DFT results

Within PET-OMat-S (machine-learned potential), La3RuIn (space group Fmmm) is found to have a VRH shear modulus G of 13.72 GPa, a Hill-averaged Young's modulus of 37.28 GPa, an isotropic Poisson ratio (VRH) of 0.359, a vL (polycrystal) of 2.933 km s⁻¹, a S-wave velocity of the polycrystalline material of 1.376 km s⁻¹ and a ΘD (elastic) of 150.1 K.
MgHgZn3Te5 (space group Imm2) was studied in PET-MAD-S 1.6 (machine-learned potential), where its VRH shear modulus G equals 19.16 GPa, its Hill-averaged Young's modulus equals 50.02 GPa, its isotropic Poisson ratio (VRH) equals 0.305, its vL (polycrystal) equals 3.461 km s⁻¹, its S-wave velocity of the polycrystalline material equals 1.832 km s⁻¹ and its ΘD (elastic) equals 194.5 K.